We ran r2SCAN+rVV10 on the band of the symmetric Mo-N stretch of N bonded to two C and two Mo (mixed with the motion of the slab's own bonds; one mode per cell) at the reacting site before the step NMe2* → NMe* + CH3* (earlier: NMe2 is adsorbed alone) on pristine Mo(110) (1.1 nm² cell) and found that its d$_{avg}$ of the bonds involved in the stretching mode is 2.202 Å, its longitudinal Cartesian force constant between the bonded atoms is 5.6 eV/Å² and its relative contribution of the named vibration to the band is 45 %.
We ran ωB97M-V/SMD//B3LYP-D4 on the first transition state in the aqueous cleavage of the Si-O bond of SiF3-OHf(OH)3 (a cluster model of a silicate of Hf) by water (3 further explicit waters, in pure water, associative path; at this point: Si-O forms and H transfer) and found that its Wiberg index of the scissile Si–O bond to the leaving group is 0.86, its intrinsic atomic orbital (IAO) charge on the Si center is 2.04 e, its IAO charge on the leaving O is -0.97 e and its Wiberg bond index (WBI) for the incipient Si–O bond is 0.23.